First-principles data

MgZn3Se4 (P-43m)
functional: G0W0 with spin-orbit coupling
theoretical band gap: 2.94 eV

uranium hafnium nitride (UHf<sub>4</sub>N<sub>5</sub>) (#166)
functional: DFT-r2SCAN
energy of formation: -1.85 eV/atom

CsPt2Bi2 (C2/m), (100) surface
functional: r2SCAN+rVV10
surface energy: 0.38 J/m2

LiSr<sub>4</sub>B<sub>3</sub>N<sub>6</sub>(321) surface (#229)
functional: r2SCAN+rVV10
remark: may be polar
surface energy: 1.27 J/m2